Computed values

Calculations on the CHCHCHCHCC* + O* → CCHCHCHCC* + OH* step on the (100) surface of Rh with harmonic transition-state theory on RPBE//rev-vdW-DF2 yield a log10 of the forward rate constant in s⁻¹ at 200 °C, per site at unit coverages of 4.1, a log10 of the forward rate constant in s⁻¹ at 300 °C, per site at unit coverages of 5.6, a log10 of the forward rate constant in s⁻¹ at 400 °C, per site at unit coverages of 6.6 and a log10 of the reverse rate constant in s⁻¹ at 300 °C, per site at unit coverages of 1.3.

With RPBE//rev-vdW-DF2, we obtain for the reaction Si2H6* → 2 SiH3* on Mo(321) precovered with 5.4 Si per nm² (1.11 nm² cell) (remark: not checked against measurements; an adsorbate has partly split; it may split as it lands; an adsorbed state may be short-lived) a ΔE of reaction with adsorbates at infinite separation of -0.88 eV.

Calculations on C incorporated on the B sublattice next to Mg incorporated on the B sublattice in h-boron nitride [P63/mmc] (at the measured lattice, charge +1, spin 1/2, about C1 symmetry, nucleus: N with 2 B at 1.42 to 1.43 Å and 1 Mg at 1.97 Å, with the most spin) with HSE06 hybrid DFT yield an a_iso(¹⁴N) of 45.3 MHz, a nitrogen-14 anisotropic hyperfine parameter (A∥ − a)/2 of 29.1 MHz, a ¹⁴N NQCC of 3.20 MHz, an EFG asymmetry parameter η of 0.48, a site spin magnetisation (Voronoi-cell integration) of 0.564 electrons and a site-projected net spin of s character (PAW sphere) of 0.023 electrons.

Calculations on interstitial O atom in the vicinity of the a-HfO2/a-InGaZnO4 interface (4.5 Å into the amorphous InGaZnO4 from interface 2, bonded to 2 O at charge +2, bonded to 1 In + 2 Zn at charge -2) with r2SCAN meta-GGA (remark: one site in one model; the defect moves or rebonds away from this site; not converged with the cell's size; its depth differs with its charge; the same calculation in HSE06 missed its lab check) yield an effective correlation energy U_eff at charge state -1 of 0.13 eV.

Calculations on one HF molecule in SiO2 (amorphous, ordinary density, from bond switching) (at one cell's bottleneck, in a ring of 8 Si and 8 O atoms, centred 1.98 Å from the nearest atom of the undisturbed glass, closest contact H to O 1.60 Å) with PBE0-D3(BJ) on r2SCAN+rVV10 geometries (remark: not checked against measurements; the glass is a bond-switching model) yield an activation energy for permeation, from the gas phase to the top of the easiest path through the glass of 0.21 eV and a diffusion barrier (highest point on the lowest-barrier path through the glass, relative to the lowest-energy site) of 0.70 eV.

With r2SCAN on HSE06 geometries, we obtain for Au on Ga's site in zinc-blende GaP [F-43m] (charge +1, spin 3/2, about Td symmetry, nucleus: Ga with 4 P at 2.36 Å, 7.7 Å from the atom with the most spin, mean of 12 alike) (remark: the ground state is unsure) a site spin magnetisation (Voronoi-cell integration) of 0.005 electrons.

Calculations on a C atom (bonded to H, 2 C and Mg; C-C 1.42 Å, C-Mg 2.31 Å; one of 5 alike) of intact adsorbed MgCp2 on monoclinic HfO2(-111) fluorinated to 18.3 F atoms/nm² (coverage 0.76 per nm²) with HSE06 ΔSCF on r2SCAN+rVV10 geometries (remark: not checked against measurements; the surface is metastable, as it has a lower form; partly dissociated, with a bond stretched by over 18%; a bond of the surface opens) yield a ΔEB(C 1s) relative to C bound to H, 2 C and Mg in the free Mg(C5H5)2 molecule of 0.72 eV.

Calculations on a Si-on-N antisite next to Ti incorporated on the Si sublattice in beta-trisilicon tetranitride (charge 0, spin 1/2, on the N site with 3 Si at a mean 1.73 Å, about Cs symmetry, nucleus: Si with 4 N at 1.71 to 1.75 Å, 3.62 Å from the atom with the most spin, mean of 2 alike) with DD-PBE0 on HSE06 geometries (remark: the isotropic part lacks core polarization) yield a ²⁹Si isotropic hyperfine coupling constant of -4.93 MHz and a b(²⁹Si) (A∥ = a + 2b) of -0.50 MHz.

Calculations on a (100) slab of cubic nickel disilicide (NiSi2) [Fm-3m] (fluorite-type structure, 16.2 Å slab, with a stepped cut in a cell of 5.38 × 5.38 Å, for the Ni atom 2.39 Å below the outermost atom) with r2SCAN meta-GGA yield a q_Bader of -0.93 e and a nearest Ni–Si separation of 2.274 Å.

Calculations on a substitutional Au dopant next to a lattice vacancy in face-centered cubic aluminium (in the lowest form on its migration path) with RPBE (remark: a rival form or path lies close; the same calculation in PBEsol missed its lab check) yield an algebraically smallest eigenvalue of Pij, the elastic dipole tensor (positive if the crystal expands) of -3.3 eV, a second-largest principal component of the elastic dipole tensor (positive if the defect expands the lattice) of -2.1 eV and a highest principal component of the elastic dipole tensor, P_max (positive for expansion of the host) of -1.9 eV.

Calculations on a Zn atom (bonded to 5 O at 2.02 to 2.29 Å) in amorphous ternary oxide containing indium and zinc in a mole ratio of 1 to 5 (defect-free, quenched sample 3) with r2SCAN meta-GGA (remark: such values missed their lab check; a learned potential made the glass) yield a ⁶⁷Zn quadrupole coupling constant (C_Q) of 9.7 MHz and an EFG asymmetry parameter η of 0.34.

With r2SCAN+rVV10, we obtain for the band of the antisymmetric deformation of CH3 bonded to Si (6 modes per cell) at the reacting site after the step O-H* + SiMe3(NMe2) → O-SiMe3* + HNMe2 on TiN(111) surface with a complete O layer in place of the next N layer and H on a third of the O atoms (0.9 nm² cell) (remark: not checked against measurements; an idealized termination; the product may have lower forms) an absolute IR intensity A per cell (E-field perpendicular to the surface) of 12 km/mol.

With r2SCAN meta-GGA, we obtain for the symmetric [1-210]-tilt grain boundary on (10-13) in hcp Ru (pulled along its normal at 0 K with the lateral lattice held, 44-site bicrystal 2.7 Å across at its narrowest with boundaries 13 Å apart, 450 eV cutoff, strain counted from the clean bicrystal's length) (remark: not fully relaxed) a largest interstitial hole radius at 12% strain, measured to the nearest atom centre of 2.6 Å and a max. lateral slip, neighbouring atoms, 12% strain of 0.8 Å.

With rev-vdW-DF2, we obtain for the band of the Si-Cl stretch of Cl bonded to Si (one mode per cell) at the reacting site before the step Cl* + H* → HCl(g) (at neighbouring atoms of two dimers in one row (Si-Cl and C-H)) on otherwise clean Si(001)-2×1 (2.4 nm² cell) (remark: not checked against measurements) an absolute IR intensity A per cell (E-field perpendicular to the surface) of 27 km/mol.

With PBE0-D3(BJ)//ωB97X-D3(BJ), we obtain for dissociative electron attachment to gas-phase SbCl2(NiPr2) yielding SbCl(NiPr2)⁻ + Cl (remark: not checked against measurements) a thermochemical threshold at 0 K of 1.99 eV.

With r2SCAN meta-GGA, we obtain for hydrogen interstitial (H_i) in amorphous In-Sn oxide with In:Sn = 1:1 (mean over sites, Fermi level at the conduction band minimum, against ½H2) (remark: a learned potential made the glass; not checked against measurements) an E^f (q = +1) of -1.42 eV and a DFE in charge state -1 (hydride only in charge state -1) of 1.86 eV.

Calculations on CH3NCCH* dissociating to CH2NCCH* + H* on Al/Cu-terminated θ-CuAl2(101) with RPBE//rev-vdW-DF2 (remark: not checked against measurements) yield a ΔE of reaction with adsorbates at infinite separation of 0.48 eV.

With r2SCAN meta-GGA, we obtain for C on N's site next to Si on Al's site in wurtzite AlN [P63mc] (charge +1, Cs symmetry, atom: the defect's C, with 1 Si and 3 Al as neighbours) a highest single-atom vibrational wavenumber with all other atoms frozen of 784 cm⁻¹, a single-atom vibrational frequency along the axis of intermediate stiffness with all other atoms frozen of 591 cm⁻¹ and an Einstein wavenumber along the softest principal axis (all other atoms fixed) of 544 cm⁻¹.

With optB88-vdW on rev-vdW-DF2 geometries, we obtain for an ordered monolayer of the thiol C8H18S (R-SH → RS* + H*, R = octyl, H* on a surface anion) on bare β-Ga2O3(010) (remark: not checked against measurements; the uncoated surface has a lower, rebuilt form; a small difference, which magnifies errors) a differential reaction energy per molecule from 1.46 to 2.91 molecules/nm² (negative = favorable) of -2.5 eV and a differential reaction energy per molecule from 2.91 to 4.37 molecules/nm² (negative = favorable) of -2.2 eV.

With r2SCAN-D4/SMD//B3LYP-D4, we obtain for the aqueous cleavage of the Si-O bond of SiF-O at a corner of the cube Si8O12, whose other corners bear H (a cluster model of SiO2) by water (3 further explicit waters, in pure water, associative path) (remark: this method missed its lab check; the change with temperature is unreliable) a log10 of the pseudo-first-order Eyring rate constant per bond in s⁻¹ at 80 °C in pure water of 3.0.

With RPBE//r2SCAN+rVV10, we obtain for the ligand transfer F* + Hacac → acac* + HF, which hands acac to a top Ga atom (originally bonded to 3 N and 3 F) on F-covered GaN(0001) having three F atoms for each four uppermost Ga (1.40 nm² cell) (remark: r2SCAN+rVV10 missed its lab check on barriers; a higher saddle may lie on the way; a more strongly bound state lies off this path; other bonds change too; the barrier may be largely the molecule's release from another site; the polar slab has an unscreened field) an overall activation barrier including product desorption (maximum energy increase from any state to a subsequent one) of 0.70 eV.

With RPBE//rev-vdW-DF2, we obtain for SiH3CH2CHCH2* → SiH2CH2CHCH2* + H* on the Ni/Si-terminated NiSi(010) surface (lattice parameters b < a < c) (remark: not checked against measurements) a ΔE of reaction with adsorbates at infinite separation of -0.30 eV.

Calculations on Al on Zn's site in MgZnSe2 [P-4m2] (an ordered alloy) with r2SCAN+rVV10 with HSE06 band edges + a hydrogenic model with r2SCAN's band mass (remark: the host's gap may be too narrow; this method missed its lab check) yield a (+1/0) CTL above the VBM of 2.90 eV and a (+1/0) CTL below the CBM of 0.04 eV.

Calculations on As on Ge's site next to Bi on Ge's site in diamond-cubic Ge [Fd-3m] (at the measured lattice, charge 0) with r2SCAN meta-GGA yield a ⟨q_Bader⟩ over 3 Ge atoms at 2.7 Å from the defect centre of 0.08 e, a ⟨q_Bader⟩ over 3 Ge atoms at 3.9 Å from the defect centre of -0.05 e, a ⟨q_Bader⟩ over 2 Ge atoms at 4.0 Å from the defect centre of 0.00 e, a ⟨q_Bader⟩ over 3 Ge atoms at 4.3 Å from the defect centre of 0.03 e, a ⟨q_Bader⟩ over 3 Ge atoms at 4.9 Å from the defect centre of 0.01 e and a ⟨q_Bader⟩ over 3 Ge atoms at 6.4 Å from the defect centre of -0.01 e.

With r2SCAN meta-GGA, we obtain for an O atom (bonded to 2 In, 1 Ga and 1 Zn; 3.08 Å from the defect) at an O vacancy (charge +2; the missing O was bonded to 2 In, 1 Ga and 1 Zn; nearest metals In at 2.3 Å, In at 2.3 Å, Ga at 2.3 Å, Zn at 2.4 Å and Ga at 3.6 Å) in amorphous 3:2:1 indium-gallium-zinc oxide (remark: such values missed their lab check; a learned potential made the glass; includes a lasting rearrangement of the glass) a ¹⁷O QCC (C_Q) of -3.04 MHz and an EFG asymmetry parameter η of 0.69.

With r2SCAN on r2SCAN+rVV10 geometries, we obtain for the reaction Si-O + CH3OH → Si-OCH3 + H-O of one molecule with one Si-O bond in porous OSG (SiCOH) network of composition Si27C18O45H54 with three Si atoms for every two methyl groups (at one 1.62 Å bond picked as typical, with the attacked Si bonded to 3 O and 1 C, and the leaving O to 2 Si at an angle of 139° to the bond) (remark: barely checked against measurements; the glass is a bond-switching model; probably about 0.2 eV too low, to judge by coupled cluster on molecules) a transition-state energy relative to the gas-phase molecule and pristine glass of 1.72 eV and a reaction barrier measured from the molecule's most stable state beside the bond of 1.92 eV.

Calculations on a Zn atom (bonded to 5 O at 1.99 to 2.22 Å) in amorphous ternary oxide containing indium and zinc in a mole ratio of 1 to 2 (defect-free, quenched sample 3) with r2SCAN meta-GGA (remark: such values missed their lab check; a learned potential made the glass; the sign means little, as η is near 1) yield a ⁶⁷Zn quadrupole coupling constant (C_Q) of -16.7 MHz and an EFG asymmetry parameter η of 0.94.

With r2SCAN+rVV10, we obtain for BCl3/graphite(0001) (coverage 0.77 per nm², intact) a shortest nonbonded Cl···C distance between adsorbate Cl and surface C of 3.52 Å and a maximum change in B–Cl bond length upon adsorption of 0.002 Å.

Calculations on a surface Al atom (bonded to 5 O; 2.4 Å below the adsorbate-free surface's top heavy atom) beside reacted acetylacetone (enol) (split into C5H7O2 (on Al) and H (on O)) on clean amorphous Al2O3 surface (coverage 0.90 per nm²) with PBEsol ΔSCF on r2SCAN+rVV10 geometries (remark: one small patch, and a learned potential made the glass; other products may be lower) yield an Al 2p3/2 CLS relative to the substrate component of 0.04 eV.

With r2SCAN+rVV10, we obtain for F on 1L 1T-HfSe2 (one adsorbed atom) (remark: this method missed its lab check on barriers; may depend on the cell and k-mesh) a ΔE_hop, easy direction of 0.841 eV.

With LAK on r2SCAN geometries, we obtain for a Ga atom (bonded to 4 O; 3.78 Å from the defect) at an O vacancy holding one H (charge +1; as H on metal; the missing O was bonded to 2 Ga and 1 Zn; nearest metals Ga at 1.8 Å, Zn at 2.1 Å, Ga at 2.8 Å, Zn at 2.9 Å and Ga at 3.2 Å) in amorphous ternary oxide containing gallium and zinc in a mole ratio of 1 to 1 (remark: such values missed their lab check; a learned potential made the glass) a ⁷¹Ga QCC (C_Q) of -6.1 MHz.

With r2SCAN + harmonic transition-state theory, we obtain for a Ge dangling bond back-bonded to three Si atoms near the SiO2/relaxed Si0.75Ge0.25(001) interface (0.5 Å into the Si0.75Ge0.25 from interface 2, total charge +1, reaction: Ge-H + H in a bond of the channel → bare Ge + H2) (remark: one path at one site in one model; may include a change elsewhere in the stack; only H's modes are counted; no tunnelling; the same calculation in HSE06 missed its lab check) a kH/kD for the reverse reaction at 125 °C of 3.5 and a kH/kD for the reverse reaction at 400 °C of 2.5.